First-principles data

Within transition-state theory with Eckart tunneling on ωB97M-V//ωB97X-D3(BJ), the exchange reaction Pt(CH2CHCH2)2(g) + BH3(g) → PtH(CH2CHCH2)(g) + BH2CH2CHCH2(g) (remark: not checked against measurements) is found to have a log10 of the reaction probability per collision (100 °C, high-pressure limit) of -9.3, a log10 of the reaction probability per collision (200 °C, high-pressure limit) of -6.7, a log10 of the reaction probability per collision (300 °C, high-pressure limit) of -5.4 and a log10 of the reaction probability per collision (400 °C, high-pressure limit) of -5.0.